Calculated properties

ScVFe4 (F-43m) / PBEsol+DMFT / largest lasting moment of a d shell in the paramagnet: 1.058 μB / largest instantaneous moment of a d shell: 2.216 μB
BaFe2B2O7 (R32), N substituting for O (2-fold site), 1 in 28 / PBEsol+DMFT (remark: not the ground state) / largest lasting moment of a d shell in the paramagnet: 4.681 μB / largest instantaneous moment of a d shell: 4.711 μB
HfMn2 (P6_3/mmc) / PBEsol+DMFT / largest lasting moment of a d shell in the paramagnet: 0.724 μB / largest instantaneous moment of a d shell: 2.160 μB / mass enhancement of the quasiparticles: 1.659
Ru7Co (P-6m2) / PBEsol+DMFT / largest lasting moment of a d shell in the paramagnet: 0.612 μB / largest instantaneous moment of a d shell: 1.636 μB
YMn4Al8 (I4/mmm) / PBEsol+DMFT / largest lasting moment of a d shell in the paramagnet: 1.076 μB / largest instantaneous moment of a d shell: 2.221 μB
Ti2Sn (P6_3/mmc) / PBEsol+DMFT / largest lasting moment of a d shell in the paramagnet: 0.216 μB / largest instantaneous moment of a d shell: 1.696 μB / mass enhancement of the quasiparticles: 1.266
Cu4O3 (I41/amd), P substituting for O (site 1 of 2), 1 in 12 / PBEsol+DMFT / largest lasting moment of a d shell in the paramagnet: 0.771 μB / largest instantaneous moment of a d shell: 0.946 μB
(100) CaRhCoP2 surface (I-4m2), t_film = 3.9 Å / PBEsol+DMFT / largest lasting moment of a d shell in the paramagnet: 0.245 μB / largest instantaneous moment of a d shell: 1.371 μB / mass enhancement of the quasiparticles: 1.247
Ti3Cr2C2N3 (R-3m) / PBEsol+DMFT / largest lasting moment of a d shell in the paramagnet: 1.986 μB / largest instantaneous moment of a d shell: 2.575 μB
CaRuO3 (Pnma), (001) surface, 5.3 Å film / PBEsol+DMFT / largest lasting moment of a d shell in the paramagnet: 1.491 μB / largest instantaneous moment of a d shell: 2.034 μB
B2 CoAl (Pm-3m) / PBEsol+DMFT / largest lasting moment of a d shell in the paramagnet: 0.151 μB / largest instantaneous moment of a d shell: 1.314 μB / mass enhancement of the quasiparticles: 1.391
RuWO5 (Pmma), (100) surface, 3.8 Å film / PBEsol+DMFT / largest lasting moment of a d shell in the paramagnet: 0.460 μB / largest instantaneous moment of a d shell: 1.627 μB / mass enhancement of the quasiparticles: 1.373